Computed values

## ScAsO3 (space group R3m, #160)
HSE results
mean electron mass: 0.95 electron masses

## InGa6Sb7 (space group I-4m2, #119)
HSE results
calculated smallest direct gap: 0.594 eV

## BaCu2Ga (space group R-3m, #166)
HSE results
energy of formation: -0.25 eV per atom

## Mg4ZnSe5 (space group I-4m2)
SevenNet-l3i5 (machine-learned potential) results
remark: without LO-TO splitting
top optical phonon: 316 cm⁻¹

## CdHe2SnF6 (space group Fm-3m, #225)
r²SCAN results
density: 4.005 g/cm³
mean distance to the nearest neighbour: 2.192 Å
lattice constant a: 8.367 Å
mean distance from the Sn site to its 6 nearest neighbours: 1.969 Å

## AuAlSe2 (space group P-4m2, #115)
rVV10 results
calculated band gap: 0.00 eV

## TaPd2 (space group Immm)
LAK results
calculated band gap: 0.00 eV

## Ti2RhSi2 (space group P4/mbm, #127)
optB88-vdW results
density of states within about 0.2 eV of the Fermi level: 0.593 states/eV per atom